Simulation summary

Compound  Symmetry  Theory  Width of the transparency window above the lowest plasmon [eV]  Width of the photon-energy interval showing hyperbolic behaviour [eV]  Chroma  L*  CIELAB red–green component  Color coordinate b*
CaTm5MgS8  P42/mmc  r2SCAN  0.33  0.01  28  40  23  15
scandium monosulfide  P63/mmc  r2SCAN+rVV10  0.00  0.00  30  73  3  30
SrB5C  P4mm  r2SCAN  0.52  0.00  64  60  55  34
cubic SrVO3  Pm-3m  r2SCAN  1.36  0.00  17  45  0.00  -17
Ba4O3  R-3m  r2SCAN  1.81  0.19  20  36  19  -5
B1 lutetium monotelluride  -  r2SCAN+rVV10  0.00  0.00  39  70  -2  39
KBa3Bi4O12  P-42m  r2SCAN+rVV10  0.61  0.01  22  30  -8  -20
Ge4MoReN8  Pmma  r2SCAN  1.01  0.53  4  56  3  -2
CsBa5Ta4Nb2O18  P4/mmm  r2SCAN  2.82  0.00  73  41  68  26
HoCuAsO  P4/nmm  r2SCAN  0.38  0.55  12  49  -10  -7
Sr4Bi3Br  Pm-3m  r2SCAN+rVV10  0.00  0.00  10  44  -3  -9
Rb11Ag3O5  C2/m  r2SCAN+rVV10  0.95  0.79  10  32  1  -10
RbBa3O2  Pmmn  r2SCAN  1.26  0.00  54  60  2  54
Al5SiAs4  I-4  r2SCAN  0.00  0.00  10  54  -1  -10
Rb3Cu5Se5  P4/nmm  r2SCAN+rVV10  0.58  0.17  7  52  0.00  7
Ca6Ta7N14  P-1  r2SCAN  0.00  0.24  19  50  -5  -18
Zr4Al5C7  P63/mmc  r2SCAN+rVV10  0.00  0.86  4  64  -2  -4
NbWO2Cl4  Cm  r2SCAN  1.35  1.60  14  44  9  -11
InWN2  P-6m2  r2SCAN  0.45  0.30  10  63  -7  -7
SrBiTiNbO6  F-43m  r2SCAN  1.56  0.00  81  76  0.00  81
ScTiN2  R-3m  r2SCAN+rVV10  0.00  0.00  6  51  6  2
Sc3O4  Fd-3m  r2SCAN  3.58  0.00  46  23  46  -1
WN2H  P3m1  r2SCAN  0.60  0.82  6  66  -1  6
LiAgCuAlSe4  I-4  r2SCAN+rVV10  0.00  0.00  22  38  21  5
In2GaO4  Fd-3m  r2SCAN  0.19  0.00  21  34  12  17
RbNaAu4  F-43m  r2SCAN  0.00  0.00  29  78  22  19
SrPr3Te4  Pm-3m  r2SCAN  0.00  0.00  31  34  19  -24
SrY3Te4  I4/mmm  r2SCAN  0.00  0.00  32  37  29  -13
GeTeCl2  P21/m  r2SCAN+rVV10  0.00  0.54  12  64  -4  11
Tm3S4  C2/m  r2SCAN+rVV10  1.68  0.13  15  36  0.00  -15
CaLa2Bi2HfO4  Amm2  r2SCAN  0.00  1.59  20  49  17  -9
LiBaO  P4/nmm  r2SCAN  0.49  0.23  23  40  5  -22